DFT results

When S (P3_221, No. 154) (sheared by +1.2% between the [1-100] and [11-20] axes) is calculated with PET-OMat-S+D3(BJ) (machine-learned potential) (remark: without LO-TO splitting), the highest Γ-point phonon frequency is 494 cm⁻¹. Experimentally, unstrained S (orthorhombic (rhombic), Fddd) has a highest zone-centre phonon of 477 cm⁻¹ (100 K, Raman-active Ag internal mode, Raman scattering). We ran MACE-MPA-0+D3(BJ) (machine-learned potential) on Ga2GeSe (I-42d, No. 122) and found that its single-crystal elastic constant C44 is 25.94 GPa, its ν (Hill average) is 0.345, its polycrystalline longitudinal sound velocity is 4.022 km/s, its v_t (polycrystal) is 1.954 km/s and its Θ_D (elastic) is 227.6 K. When Al2Bi3In3P2 (R3m, No. 160) is calculated with DFT-HSE06, the calculated band gap is 0.00 eV. When Se3Ti (P2_1/m, No. 11) is calculated with DFT (LDA) (remark: doubtful: it includes the strain energy of another functional's geometry), the formation energy from the elements is -0.86 eV per atom. We ran r²SCANh on BCs2KP2 (I4/mmm, No. 139) and found that its calculated minimum direct band gap is 1.793 eV. When AuMg6Zn (I4/mmm, No. 139) is calculated with DFT-HSE06, the density of electronic states g(E) within roughly 0.2 eV on either side of the Fermi level is 0.275 states/eV per atom. When HfMoTa4 (P-1, No. 2) is calculated with DFT-r2SCAN, the density of electronic states g(E) within roughly 0.4 eV on either side of the Fermi level is 1.101 states/eV per atom and the maximum zone-centre phonon frequency ω_max of the modelled cell is 222.6 cm⁻¹. When Al8LaZr3 (P3m1, No. 156) is calculated with DFT-HSE06, the cell volume per atom is 18.9 A^3/atom.